compound, system, method, remark, result
pristine Ag(111), "ordered monolayer of the amine C10H6F17N (R-NH2 → RNH2*, R = 1H,1H,2H,2H-perfluorodecyl), molecules packed at 3.47 per nm², 1 to a cell", rev-vdW-DF2, this kind of calculation missed its lab check; such changes were mostly too negative, ΔWF upon coating -1.19 eV
bare rutile SnO2(110), "ordered monolayer of the phosphonic acid C6H2F5O3P (R-PO(OH)2 → RPO3H* + H*, R = pentafluorophenyl, H* on a surface anion), 2.33 molecules per nm², 1 per cell", r2SCAN+rVV10 on rev-vdW-DF2 geometries, "this kind of calculation missed its lab check; sensitive to the slab's thickness; such changes were mostly too negative; protons moved, so the layer isn't quite the equation's product", "change in work function after coating, taken as the vacuum-level step with band bending neglected -0.06 eV"
pristine Rh(111), "ordered monolayer of the thiol C11H24S (R-SH → RS* + ½ H2, R = undecyl), molecules packed at 5.36 per nm², 1 to a cell", BEEF-vdW on rev-vdW-DF2 geometries, this kind of calculation missed its lab check; such changes were mostly too negative, ΔWF upon coating -1.81 eV
bare (110) surface of RuAl, "ordered monolayer of the alcohol C18H38O (R-OH → RO* + ½ H2, R = octadecyl), molecules packed at 3.19 per nm², 2 to a cell", r2SCAN+rVV10 on rev-vdW-DF2 geometries, this kind of calculation missed its lab check; r2SCAN+rVV10's magnetism here may be an artefact; such changes were mostly too negative, ΔWF upon coating -1.61 eV
pristine Co(0001), "ordered monolayer of the thiol C18H38S (R-SH → RS* + ½ H2, R = octadecyl), molecules packed at 5.44 per nm², 2 to a cell", r2SCAN+rVV10 on rev-vdW-DF2 geometries, this kind of calculation missed its lab check; such changes were mostly too negative, ΔWF upon coating -1.79 eV
bare (110) surface of NiAl, "ordered monolayer of the thiol C11H24OS (R-SH → RS* + ½ H2, R = 11-hydroxyundecyl), molecules packed at 4.33 per nm², 1 to a cell", rev-vdW-DF2, this kind of calculation missed its lab check; such changes were mostly too negative, ΔWF upon coating -1.11 eV
pristine Ti(0001), "ordered monolayer of the phosphonic acid C12H27O3P (R-PO(OH)2 → RPO3H* + ½ H2, R = dodecyl), molecules packed at 3.37 per nm², 1 to a cell", optB88-vdW on rev-vdW-DF2 geometries, "this kind of calculation missed its lab check; r2SCAN+rVV10's magnetism here may be an artefact; such changes were mostly too negative; noisy by about 0.05 eV; without spin, though the layer may be magnetic", ΔWF upon coating -1.86 eV
"bare θ-TaN(0001), Ta termination", "ordered monolayer of the amine C6H7N (R-NH2 → RNH2*, R = phenyl), molecules packed at 4.48 per nm², 2 to a cell", BEEF-vdW on rev-vdW-DF2 geometries, "this kind of calculation missed its lab check; such changes were mostly too negative; a ring has leant over, and binds through its carbons", ΔWF upon coating -2.21 eV
clean α-Al₂O₃(0001) surface, "ordered monolayer of the carboxylic acid C7HF5O2 (R-COOH → RCOO* + H*, R = pentafluorophenyl, H* on a surface anion), molecules packed at 2.56 per nm², 1 to a cell", optB88-vdW on rev-vdW-DF2 geometries, this kind of calculation missed its lab check; such changes were mostly too negative, "change in work function after coating, taken as the vacuum-level step with band bending neglected 0.12 eV"
bare (101̄0) surface of GaN, "ordered monolayer of the thiol C6H5F9S (R-SH → RS* + H*, R = 1H,1H,2H,2H-perfluorohexyl, H* on a surface anion), molecules packed at 3.04 per nm², 1 to a cell", BEEF-vdW on rev-vdW-DF2 geometries, this kind of calculation missed its lab check; such changes were mostly too negative, "change in work function after coating, taken as the vacuum-level step with band bending neglected 0.99 eV"
bare hexagonal La2O3(0001), "ordered monolayer of the carboxylic acid C9H18O2 (R-COOH → RCOO* + H*, R = octyl, H* on a surface anion), 2.99 molecules per nm², 2 per cell", BEEF-vdW on rev-vdW-DF2 geometries, this kind of calculation missed its lab check; such changes were mostly too negative; includes a rearrangement of the surface, "change in work function after coating, taken as the vacuum-level step with band bending neglected -0.75 eV"
"hydroxylated wurtzite ZnO(0001), with 5.6 bridging OH per nm²", "ordered monolayer of the aminosilane C22H49NSi (O-H* + R-SiMe2(NMe2) → O-SiMe2R* + HNMe2, R = octadecyl), molecules packed at 2.77 per nm², 1 to a cell", optB88-vdW on rev-vdW-DF2 geometries, this kind of calculation missed its lab check; the polar slab has an unscreened field; such changes were mostly too negative, "change in work function after coating, taken as the vacuum-level step with band bending neglected 0.76 eV"
bare rutile GeO₂(110), "ordered monolayer of the alcohol C10H5F17O (R-OH → RO* + H*, R = 1H,1H,2H,2H-perfluorodecyl, H* on a surface anion), molecules packed at 2.24 per nm², 2 to a cell", rev-vdW-DF2, this kind of calculation missed its lab check; sensitive to the slab's thickness; such changes were mostly too negative, "change in work function after coating, taken as the vacuum-level step with band bending neglected -0.68 eV"
pristine Al(111), "ordered monolayer of the thiol C6HF5S (R-SH → RS* + ½ H2, R = pentafluorophenyl), molecules packed at 2.9 per nm², 1 to a cell", rev-vdW-DF2, this kind of calculation missed its lab check; such changes were mostly too negative; a thicker slab binds a little more weakly, ΔWF upon coating 0.63 eV
bare rutile TiO2(110), "ordered monolayer of the sulfonic acid C4H10O3S (R-SO3H → RSO3* + H*, R = butyl, H* on a surface anion), 2.61 molecules per nm², 1 per cell", rev-vdW-DF2, this kind of calculation missed its lab check; sensitive to the slab's thickness; such changes were mostly too negative, "change in work function after coating, taken as the vacuum-level step with band bending neglected -1.39 eV"
pristine Ni(111), "ordered monolayer of the phosphonic acid C8H19O3P (R-PO(OH)2 → RPO3* + H2, R = octyl), molecules packed at 3.21 per nm², 1 to a cell", rev-vdW-DF2, this kind of calculation missed its lab check; such changes were mostly too negative, ΔWF upon coating -0.99 eV